Calculated properties

Ge2 Si4 W3 (C2/m) / r2SCAN / mean bond length at the Ge site for 10-fold coordination: 2.666 Å